Calculated properties

GGA-PBE run on Sc2Ga4YAlN8 (I-4m2) (remark: doubtful: it includes the strain energy of another functional's geometry) finished: mixing energy relative to ScGa2AlN4 and ScGa2YN4 in the P-42m structure = 28.86 meV atom⁻¹